DFT results

Cu(hfac)(cod) adsorbed on Al-terminated θ-CuAl2(001) precovered with 3.8 C2H5 per nm², 1.83 nm² cell, cod: 1,5-cyclooctadiene, hfac: hexafluoroacetylacetonate | r²SCAN+rVV10//rev-vdW-DF2 (remark: a rough estimate, and no saddle; the path's top lies elsewhere) | energy to press the molecule through the layer, relative to the gas 0.05 eV
Zn(C₂H₅)₂ on Cl/Mo(110) at an Cl precoverage of 8.0 atoms/nm², cell cross-section 1.12 nm^2 | r²SCAN+rVV10//rev-vdW-DF2 (remark: a rough estimate, and no saddle) | energy to press the molecule through the layer, relative to the gas 0.10 eV